Calculations on the (11-20) trigonal Ba1 Li2 Sb2 Sr1 surface (space group P-3m1, trigonal) (9.7 Å thick film) with r2SCAN+D3(BJ)-ATM yield an electron affinity (EA) of 2.1 eV.
Calculations on Ni substituting for Cu (NiCu) in tetragonal Ag1 Cu1 Ge1 Hg1 S4 (space group I-4, tetragonal) (sublattice concentration 1/4) with LDA (remark: doubtful: it includes the strain energy of another functional's geometry) yield a substitution energy of 0.4 eV.
With r²SCAN, we obtain for tetragonal Er1 Ru2 Sn1 (space group I4/mmm, tetragonal) an average volume per atom of 17 Å³ per atom.
Calculations on the (010) orthorhombic Ge2 Pd2 Pt1 surface (space group Cmc21, orthorhombic) (20.4 Å thick film) with HSE06 yield an electron work function of 4.6 eV.
With LDA, we obtain for the (100) triclinic Au2 Bi2 Ge1 surface (space group P-1, triclinic) (7.9 Å thick film) (remark: doubtful: it includes the strain energy of another functional's geometry) a surface formation energy of 0.7 J m-2.
With r²SCAN, we obtain for Ba substituting for Fr (BaFr) in trigonal F3 Fr1 K2 (space group P-3m1, trigonal) (sublattice concentration 1/9) (remark: doubtful) a net spin magnetic moment per cell of 0.500 Bohr magnetons and a highest spin moment of any atom of 0.020 Bohr magnetons.
Calculations on orthorhombic O8 Ti3 W1 (space group Immm, orthorhombic) with HSE06 yield a density of states within about 0.4 eV of the Fermi energy of 0.154 states/eV per atom, a spin polarization P close to the Fermi level of 94.13 % and a highest spin moment of any atom of 0.700 Bohr magnetons.
With PET-MAD-S 1.6 (machine-learned potential), we obtain for the (001) surface of Ti3Zn2N (space group P4132) (8.4 Å film) a surface formation energy of 2.4 J m-2.
Measurements on HfNi2Al (Fm-3m) find a band gap of 0 eV (Heusler, a metal, no gap). With HSE06, we obtain for L21 HfNi2Al a calculated band gap of 0.0 eV.
Calculations on the (010) orthorhombic B1 C3 K2 N3 surface (space group Fdd2, orthorhombic) (10.0 Å thick film) with r2SCAN+rVV10 yield a surface formation energy of 0.3 J m-2.
With r²SCAN, we obtain for the (100) surface of MnNi4Ge (space group C2/m) (7.5 Å film) a surface formation energy of 2.3 J m-2.
Calculations on monoclinic F3 In1 Mn1 (space group C2/m, monoclinic) with HISS (remark: not the ground state) yield a magnetic moment of 1.0 μ_B/atom.
With r²SCAN, we obtain for the (110) orthorhombic Au1 Ga1 surface (space group Pnma, orthorhombic) (6.2 Å thick film) an electron work function of 4.5 eV.
With r²SCAN, we obtain for a neutral Mg-on-Sn antisite (MgSn) in rhombohedral Ag3 Mg4 Sn1 (space group R-3m, rhombohedral) (simulation box of 32 atoms) a mean outward relaxation of the nearest neighbours around the defect of -0.056 Å and a largest host-atom relaxation distance of 0.135 Å.
Calculations on P substituting for O (PO) in anti-CdI2-type Ti2O (sublattice concentration 1/9) with r²SCAN yield a lattice parameter along the a axis of 3.009 Å, a unit cell dimension c of 4.836 Å, an average of the 6 shortest interatomic distances from the doping site of 2.274 Å and a relative change in mean atomic volume of 4.382 %.
Calculations on the (11-20) rhombohedral Ag2 Al2 Cu1 surface (space group R3m, rhombohedral) (5.7 Å thick film) with SevenNet-l3i5 (machine-learned potential) yield a surface formation energy of 0.9 J m-2.